formula  space group  case  method  remark  result
amorphous Ga-Zn oxide (Ga:Zn = 1:2)  -  O atom (bonded to 1 Ga and 3 Zn; 2.63 Å from the defect) at interstitial H (charge -1; as H on metal; nearest metals Zn at 1.7 Å, Zn at 1.7 Å, Zn at 2.6 Å, Ga at 2.7 Å and Zn at 2.7 Å)  r2SCAN  not checked against measurements; a learned potential made the glass; usually not the lowest form at this charge; without the cell's charged background, about 0.2 eV higher per unit of positive charge; with the core hole its sign may differ  initial-state O 1s binding-energy shift (relative to its element's mean in the defect-free film) 0.43 eV; initial-state O 1s binding-energy shift (relative to the same atom without the defect) -0.24 eV
zinc blende ZnS  -  fully relaxed cell  HSE06 on r2SCAN+rVV10 geometries  this method missed its lab check  calculated band gap 3.43 eV
monoclinic hafnia  #14  Sc$_{\mathrm{Hf}}$-Li$_{\mathrm{i}}$ pair, charge +1, spin 1/2, about C1 symmetry, nucleus: O with 3 Hf at 2.03 to 2.18 Å, 2.79 Å from the atom with the most spin  r2SCAN on HSE06 geometries  in a test radical the isotropic part was over 25% off the all-electron value  isotropic ¹⁷O hyperfine coupling a -9.03 MHz; axial ¹⁷O hyperfine coupling b (A∥ = a + 2b) -8.64 MHz
oxygen vacancy with an added fluorine atom near the interface of monoclinic HfO$_2$(001) deposited on amorphous SiO$_2$  -  interface 1, 1.5 Å deep in the monoclinic HfO$_2$  HSE06  one site in one model; a lower state of another sort isn't counted; not checked against measurements  passivation reaction energy (negative if exothermic) exchanging atoms with F2 molecules (Fermi level at mid-gap of monoclinic HfO2) -5.94 eV; passivation reaction energy (negative if exothermic) from HF, releasing 1/2 H2 (Fermi level at mid-gap of monoclinic HfO2) -3.04 eV
monoclinic zirconium dioxide  #14  Cl$_{\mathrm{O}}$-Mg$_{\mathrm{Zr}}$ pair, charge -2, spin 1/2, on the O site with 3 Zr at a mean 2.09 Å, about C1 symmetry, nucleus: Zr with 7 O at 2.05 to 2.29 Å, 3.29 Å from the atom with the most spin  DD-PBE0 on HSE06 geometries  -  net spin on the atom (in its Voronoi cell) 0.038 electrons
amorphous In-Zn-O with In:Zn = 5:1  -  In atom (bonded to 6 O; 3.55 Å from the defect) at an O vacancy (charge +2; the missing O was bonded to 3 In; nearest metals In at 2.3 Å, In at 2.5 Å, In at 3.0 Å, In at 3.6 Å and In at 3.7 Å)  r2SCAN  not checked against measurements; a learned potential made the glass; includes a lasting rearrangement of the glass; without the cell's charged background, about 0.2 eV higher per unit of positive charge; with the core hole its sign may differ  initial-state In 1s binding-energy shift (relative to its element's mean in the defect-free film) -0.22 eV; initial-state In 1s binding-energy shift (relative to the same atom without the defect) 0.00 eV
solid Tl(diglyme)(hfac)  -  molecular solid crystallizing in Pnma with 4 formula units in the primitive cell  rev-vdW-DF2  -  mean Tl-O bond length 2.765 Å; shortest intermolecular F-F contact 2.73 Å; shortest intermolecular F-H contact 2.52 Å; shortest intermolecular H-H contact 2.33 Å; shortest intermolecular Tl-C contact 3.46 Å
formation of Hf(N(CH$_3$)$_2$)3(SiH$_3$) and SiH$_3$N(CH$_3$)$_2$ from Hf(N(CH$_3$)$_2$)4 and Si$_2$H$_6$ in the gas phase  -  -  r2SCAN-D4//ωB97X-D3(BJ)  not checked against measurements  activation enthalpy at 298 K (from separated reactants, singlet path) 47.3 kJ/mol